Calculated properties

With optB88-vdW//rev-vdW-DF2, we obtain for CHC adsorbed on the θ-phase CuAl2 (101) surface, Al/Cu-terminated (cell cross-section 1.41 nm^2) (remark: not checked against measurements; the surface itself rearranges) an E_f per adsorbate at 5.7 nm⁻² (average, referenced to CH4(g) and H2(g)) of 3.19 eV, an E_f per adsorbate at 8.5 nm⁻² (average, referenced to CH4(g) and H2(g)) of 3.43 eV and an E_f per adsorbate at 12.8 nm⁻² (average, referenced to CH4(g) and H2(g)) of 3.69 eV. With rev-vdW-DF2, we obtain for an adlayer of CH2CHCH2 on Ir(100) (1.19 nm² cell) (remark: a forced packing, past saturation) an E_f per adsorbate at 6.7 nm⁻² (average, referenced to CH4(g) and H2(g)) of 2.65 eV. Calculations on an adlayer of acac on Al/Cu-terminated η2-CuAl(001) (axes b < c < a) (1.48 nm² cell, acac: acetylacetonate) with RPBE//rev-vdW-DF2 (remark: not checked against measurements; may be far too high, as forms that rebuild the surface were set aside) yield an E_f/adsorbate (mean) at 4.7 per nm², gas references CH4, H2O and H2 of 6.61 eV. Calculations on an adlayer of atomic Cl on Al-terminated NiAl(100) (1.0 nm² cell) with rev-vdW-DF2 (remark: not checked against measurements) yield a mean formation energy per adsorbate at 1.0 per nm², against Cl2(g) of -2.90 eV, a mean formation energy per adsorbate at 3.0 per nm², against Cl2(g) of -2.89 eV, a mean formation energy per adsorbate at 5.0 per nm², against Cl2(g) of -2.86 eV, a mean formation energy per adsorbate at 7.0 per nm², against Cl2(g) of -2.81 eV, a mean formation energy per adsorbate at 8.0 per nm², against Cl2(g) of -2.77 eV and a mean formation energy per adsorbate at 9.0 per nm², against Cl2(g) of -2.73 eV. With r2SCAN+rVV10//rev-vdW-DF2, we obtain for an adlayer of dmap on Al-terminated Ni2Al3(10-11) (1.93 nm² cell, dmap: 1-dimethylamino-2-propoxide) (remark: not checked against measurements) an integral formation energy per adsorbate at 0.5 nm⁻² coverage, vs. CH4(g), H2O(g), NH3(g) and H2(g) of 2.32 eV, an integral formation energy per adsorbate at 1.0 nm⁻² coverage, vs. CH4(g), H2O(g), NH3(g) and H2(g) of 2.39 eV, an integral formation energy per adsorbate at 1.6 nm⁻² coverage, vs. CH4(g), H2O(g), NH3(g) and H2(g) of 2.44 eV, an integral formation energy per adsorbate at 2.1 nm⁻² coverage, vs. CH4(g), H2O(g), NH3(g) and H2(g) of 2.46 eV, an integral formation energy per adsorbate at 2.6 nm⁻² coverage, vs. CH4(g), H2O(g), NH3(g) and H2(g) of 2.76 eV and an integral formation energy per adsorbate at 4.1 nm⁻² coverage, vs. CH4(g), H2O(g), NH3(g) and H2(g) of 3.30 eV. With RPBE//rev-vdW-DF2, we obtain for oxygen adatom layer on the RuAl(110) surface exposing both aluminum and ruthenium (cell cross-section 1.01 nm^2) (remark: not checked against measurements; the surface itself rearranges; at best metastable in rev-vdW-DF2; lies above a mixture of thinner and denser layers in rev-vdW-DF2; may be far too high, as forms that rebuild the surface were set aside) a mean formation energy per adsorbate at 12.8 per nm², against O2(g) of -2.48 eV. With RPBE//rev-vdW-DF2, we obtain for an adlayer of TiCp on Si/Ti-terminated Ti5Si3(0001) (cell cross-section 1.44 nm^2) (remark: not checked against measurements; at best metastable in rev-vdW-DF2) an E_form per adsorbate (mean, 4.9 nm⁻², reference states Ti(s), CH4(g), H2(g)) of 6.29 eV.